Sn on In's site in CuZn3InS5 in P1 (site 1a at 1.0 0.6 0.2) was studied in r2SCAN with HSE06 band edges, where its (+1/0) charge transition level above the VBM equals 1.43 eV, its donor ionization energy (+1/0) equals 0.74 eV, its acceptor ionization energy (0/-1) equals 1.52 eV and its (0/-1) charge transition level below the CBM equals 0.66 eV.
Within DFT-HSE06, a Ru dopant on a C site (Ru(C)) in Si2(CN2)N2 in #41 is found to have a (-2/-3) charge transition level above the VBM of 5.21 eV, a (-2/-3) charge transition level below the CBM of 0.58 eV, a (-3/-4) charge transition level above the VBM of 5.34 eV and a (-3/-4) charge transition level below the CBM of 0.45 eV.
An Y–O defect pair (Y(La)–O(i)) in A-lanthanum(III) oxide was studied in PBE0, where its (+2/0) charge transition level above the VBM equals 1.47 eV and its (0/-2) charge transition level above the VBM equals 2.69 eV.
The Nb vacancy (V(Nb)) in ZnZrNb2O8 in #3 (Wyckoff 1d, x = 0.5, y = 0.89, z = 0.5) was studied in DD-RSH-CAM, where its (+3/+2) charge transition level above the VBM equals 1.28 eV, its (+3/+2) charge transition level below the CBM equals 4.54 eV, its acceptor ionization energy (0/-1) equals 2.40 eV, its (0/-1) charge transition level below the CBM equals 3.42 eV, its (-1/-5) charge transition level above the VBM equals 3.02 eV and its (-1/-5) charge transition level below the CBM equals 2.80 eV.
A Cl–P defect pair (Cl(Te)–P(Te)) in zinc telluride (ZnTe) in #216 was studied in DFT-r2SCAN (remark: the host may rearrange around Cl_Te–P_Te(-2)), where its (0/-2) charge transition level above the VBM equals 1.71 eV.
Ca on Ga's site next to a vacancy of Ga in wurtzite GaN in P63mc was studied in DFT-r2SCAN (remark: Ca_Ga–v_Ga(+2) can rearrange into a lower defect; the host may rearrange around Ca_Ga–v_Ga(+2); Ca_Ga–v_Ga(+1) can rearrange into a lower defect; the host may rearrange around Ca_Ga–v_Ga(+1); Ca_Ga–v_Ga can rearrange into a lower defect), where its (+2/+1) charge transition level above the VBM equals -0.15 eV.
A Co dopant on a Ge site (Co(Ge)) in zinc blende GeSi was studied in r2SCAN with HSE06 band edges, where its (+1/0) charge transition level above the VBM equals 0.03 eV, its donor ionization energy (+1/0) equals 1.07 eV, its acceptor ionization energy (0/-1) equals 0.45 eV, its (0/-1) charge transition level below the CBM equals 0.65 eV, its (-1/-2) charge transition level above the VBM equals 1.04 eV and its (-1/-2) charge transition level below the CBM equals 0.06 eV.
A Li dopant on a Mg site (Li(Mg)) in Ba3MgSb2O9 in #194 was studied in DD-RSH-CAM (remark: further charges may be stable), where its (+1/0) charge transition level above the VBM equals 1.16 eV, its donor ionization energy (+1/0) equals 5.29 eV, its acceptor ionization energy (0/-1) equals 1.67 eV and its (0/-1) charge transition level below the CBM equals 4.78 eV.